Calculated properties

bare W(110) surface, one impact of a neutral 25 eV Ar atom, normal impact on a slab at 0 K, aimed 0.1 Å off center in the widest gap between top atoms, with top W atoms 1.57 and 1.73 Å off the incident axis, signed depth from the topmost host atom, negative outward / r²SCAN molecular dynamics (remark: one trajectory, not a mean) / r(projectile–nearest atom) at t = 57.6 fs: 2.06 Å / r(projectile–nearest atom) at t = 76.3 fs: 2.58 Å / r(projectile–nearest atom) at t = 90.8 fs: 3.09 Å / r(projectile–nearest atom) at t = 117.9 fs: 3.98 Å / r(projectile–nearest atom) at t = 131.3 fs: 4.44 Å